low-cristobalite SiO2(101) (single-silanol coverage: 4.9 nm⁻²), band of the C-C stretch of CH3 bonded to C (the lower in wavenumber of 2 such; 2 modes per cell) at the reacting site after the step O-SiMe3* + [AlMe2(OiPr)]2 → O-Al2Me3(OiPr)2* + SiMe4 (earlier: SiMe3(NMe2) binds at O-H and loses NMe2 as HNMe2), cell covering 1.6 square nanometres
functional: rev-vdW-DF2
remark: not checked against measurements; the product may have lower forms
infrared intensity (per cell, field normal to the surface): 1.8 km/mol